r2SCAN+rVV10 predicts that the band of the rock of CH3 bonded to C (mixed with the rock of CH3 bonded to N; the highest in wavenumber of 3 such; 4 modes per cell) at the reacting site after the step O-H* + Hf(NEtMe)4 → O-Hf(NEtMe)3* + HNEtMe on α-cristobalite SiO2(101) with 4.9 single silanols per nm² (1.6 nm² cell) (remark: not checked against measurements; the product may have lower forms) has a surface-normal component of the infrared intensity per cell of 69 km/mol.